orthorhombic Mg4Ta2Pd3Pt3 (#51) (2/2 superlattice) was studied in DFT-LDA (remark: doubtful: it includes the strain energy of another functional's geometry), where its formation energy equals -0.68 eV/atom.
Within r2SCAN meta-GGA, orthorhombic TaWAs2 (#26) (1/1 superlattice) is found to have a formation energy of -0.30 eV/atom.
monoclinic Ti2PdIrSiGe (#4) (2/2 superlattice) was studied in r2SCAN meta-GGA, where its formation energy equals -0.86 eV/atom.
Within rev-vdW-DF2, ZrTa2MoS8 (Cm) is found to have a formation energy of -1.19 eV/atom.
2H delafossite CuGaO2 was studied in DFT (PBEsol), where its formation energy equals -1.38 eV/atom.
Within LAK, trigonal Rb2Sn2AsBi (#156) is found to have a formation energy of -0.36 eV/atom.
tetragonal ZrIr2Cu (#123) was studied in DFT (PBEsol), where its formation energy equals -0.55 eV/atom.
Within vdW-DF-cx, monoclinic Ba2Sr2SbBiO (#8) (2/2 superlattice) (remark: doubtful: it includes the strain energy of another functional's geometry) is found to have a formation energy of -1.72 eV/atom.
orthorhombic CoAgPtNiAl4 (#47) (1/1 superlattice) was studied in optB88-vdW (remark: doubtful: it includes the strain energy of another functional's geometry), where its formation energy equals -0.55 eV/atom.
tetragonal TaRh (#123) was studied in DFT (PBEsol), where its formation energy equals -0.48 eV/atom.
Within r2SCAN meta-GGA, tetragonal LiHg2InSe2S2 (#81) (2/2 superlattice) is found to have a formation energy of -0.65 eV/atom.
Within SevenNet-l3i5 (machine-learned potential), beta-W-type Nb3In is found to have a formation energy of 0.01 eV/atom.
Within HSE06 hybrid DFT, Bi2O3 (P-3m1) is found to have a formation energy of -1.04 eV/atom. When Bi2O3 (monoclinic, P21/c) is measured, the formation enthalpy is -574 kJ/mol (298 K).
Within DFT (PBEsol), monoclinic In2SbAs (#8) is found to have a formation energy of -0.10 eV/atom.
Within rVV10, rhombohedral NbMoS4 (#160) (1/1 superlattice) is found to have a formation energy of -1.06 eV/atom.
Within r2SCAN meta-GGA, monoclinic Zr4Pt4SiGe3 (#6) is found to have a formation energy of -1.12 eV/atom.